PhEt adsorbed on Mo(321), PhEt: ethylbenzene / RPBE//rev-vdW-DF2 (remark: the same calculation in rev-vdW-DF2 missed its lab check on binding energies) / harmonic free energy of adsorption at 10 Pa (200 °C) 0.48 eV / harmonic free energy of adsorption at 10 Pa (300 °C) 0.78 eV / harmonic free energy of adsorption at 10 Pa (400 °C) 1.06 eV
cyclo[C(CH<sub>2</sub>CH<sub>3</sub>)CH<sub>2</sub>CH<sub>2</sub>CHCHCH] surface species on ruthenium (0001) / rev-vdW-DF2 (remark: this method missed its lab check on binding energies) / harmonic free energy of adsorption at 10 Pa (200 °C) -1.17 eV / harmonic free energy of adsorption at 10 Pa (300 °C) -0.87 eV / harmonic free energy of adsorption at 10 Pa (400 °C) -0.58 eV